| crystal | symmetry | functional | remark | ratio of bulk modulus to shear modulus | speed of sound (longitudinal) [km/s] | speed of sound (transverse waves) [km/s] | average speed of sound [km/s] | θ<sub>D</sub> [K] | amorphous limit of the lattice thermal conductivity [W/(m K)] |
|---|---|---|---|---|---|---|---|---|---|
| Fe<sub>2</sub>InSnO<sub>6</sub> | P1 | r2SCAN+U | - | 2.70 | 6.56 | 3.27 | 3.67 | 484 | 1.4 |
| SrBiAuTe<sub>3</sub> | P2<sub>1</sub>/m | r2SCAN+rVV10 | - | 2.44 | 2.75 | 1.42 | 1.59 | 149 | 0.31 |
| CaAuGa3 | I4mm | r2SCAN | metallic, and in good metals electrons carry most of the heat | 2.56 | 3.87 | 1.96 | 2.20 | 242 | 0.59 |
| Sc5Mg2Ni2Rh | P4/mbm | r2SCAN | metallic, and in good metals electrons carry most of the heat | 2.68 | 5.47 | 2.73 | 3.06 | 340 | 0.85 |
| Bi<sub>4</sub>InS<sub>7</sub> | Cm | r2SCAN+rVV10 | metallic, and in good metals electrons carry most of the heat | 3.32 | 3.00 | 1.39 | 1.57 | 160 | 0.38 |
| Zr<sub>4</sub>Fe<sub>2</sub>In<sub>5</sub> | P2/m | r2SCAN | metallic, and in good metals electrons carry most of the heat | 1.70 | 4.67 | 2.68 | 2.98 | 323 | 0.74 |
| DyGa | Cmcm | r2SCAN | metallic, and in good metals electrons carry most of the heat | 1.54 | 4.11 | 2.42 | 2.69 | 279 | 0.61 |
| Sr<sub>2</sub>Cu<sub>3</sub>AgAs<sub>4</sub> | P-4m2 | r2SCAN | metallic, and in good metals electrons carry most of the heat | 2.51 | 4.29 | 2.19 | 2.45 | 271 | 0.67 |
| Hf2ZrIr2CuAl3 | Amm2 | r2SCAN | metallic, and in good metals electrons carry most of the heat | 2.16 | 5.02 | 2.69 | 3.00 | 349 | 0.88 |
| C<sub>6</sub>H<sub>12</sub>N<sub>2</sub>S<sub>2</sub> | P2<sub>1</sub>/c | r2SCAN+rVV10 | - | 2.02 | 4.04 | 2.21 | 2.46 | 354 | 1.1 |
| C12H8CdN2O3S2 | P-1 | r2SCAN+rVV10 | - | 2.32 | 3.85 | 2.01 | 2.25 | 305 | 0.91 |
| Ca<sub>2</sub>Y | Cmcm | r2SCAN | metallic, and in good metals electrons carry most of the heat | 1.74 | 4.16 | 2.37 | 2.64 | 232 | 0.43 |